Simulation summary

With DFT (r2SCAN), we obtain for an AgBe4Cu3(110) slab [P4/mmm] a specific surface energy of 1.72 J m⁻².
Calculations on a pyrochlore cadmium pyrotantalate(211) slab with DFT (r2SCAN) yield a specific surface energy of 1.58 J m⁻².
With r²SCAN+rVV10, we obtain for the (013) surface of BaPd2Bi2 [P21/m] a specific surface energy of 0.82 J m⁻².
With r²SCAN+U+rVV10, we obtain for a cupric nitrate(010) slab [P-1] (remark: perhaps lowered by a distortion) a specific surface energy of 0.18 J m⁻².
Calculations on the (010) surface of PbAl2O4 [Ama2] with DFT (r2SCAN) yield a specific surface energy of 1.15 J m⁻².
With DFT (r2SCAN), we obtain for a Cu3GeMg2(11-20) slab [P6_3/mmc] a specific surface energy of 1.37 J m⁻².
With DFT (r2SCAN), we obtain for a Ru2Y(10-12) slab [P6_3/mmc] a specific surface energy of 1.96 J m⁻².
Calculations on an Al3Cu3Zn2(10-17) slab [R-3m] with DFT (r2SCAN) yield a specific surface energy of 1.05 J m⁻².
With DFT (r2SCAN), we obtain for an AsI3Sr3(110) slab [I4_132] a specific surface energy of 0.28 J m⁻².
Calculations on the (100) surface of Cu3In5Sb2S6 [I-43m] with DFT (r2SCAN) yield a specific surface energy of 0.66 J m⁻².
Calculations on the (101) surface of Ac2HfS5 [Pnma] with DFT (r2SCAN) yield a specific surface energy of 0.73 J m⁻².
With DFT (r2SCAN), we obtain for the (10-11) surface of RhPd3ZnIn3 [R-3m] a specific surface energy of 0.97 J m⁻².
With DFT (r2SCAN), we obtain for an Al2Co2Ge(10-10) slab [P-3m1] (spin polarization neglected) a specific surface energy of 1.87 J m⁻².
With DFT (r2SCAN), we obtain for a Cu2S4ScY(10-1) slab [Pm] a specific surface energy of 0.53 J m⁻².
With DFT (r2SCAN), we obtain for a CoPt(001) slab [P4/nmm] a specific surface energy of 1.69 J m⁻².
Calculations on a Nb5Os2W(10-14) slab [P3_121] with DFT (r2SCAN) yield a specific surface energy of 3.07 J m⁻².
Calculations on a Cd2GeTe4(100) slab [I-4] with r²SCAN+rVV10 yield a specific surface energy of 0.44 J m⁻².
Calculations on a CaGa2Mg3Pt2(0001) slab [P3m1] with DFT (PBEsol) yield a specific surface energy of 0.54 J m⁻².
With r²SCAN+rVV10, we obtain for a RbScTe2(10-10) slab [P6_3/mmc] a specific surface energy of 0.45 J m⁻².
Calculations on the (101) surface of SmNi3Ge3 [I4/mmm] (no spin) with DFT (r2SCAN) yield a specific surface energy of 1.26 J m⁻².
With DFT (r2SCAN), we obtain for the (102) surface of Ca2CuAlO3S [P4/nmm] a specific surface energy of 0.95 J m⁻².
With r²SCAN+rVV10, we obtain for the (0001) surface of Ir8As8Te3Se5 [R3] (remark: may be polar) a specific surface energy of 1.72 J m⁻².
Calculations on the (221) surface of L12 Fe3Pt [Pm-3m] with DFT (r2SCAN) yield a specific surface energy of 2.14 J m⁻².
Calculations on an O7W2Y2(123) slab [I4_1/a] with r²SCAN+U yield a specific surface energy of 1.46 J m⁻².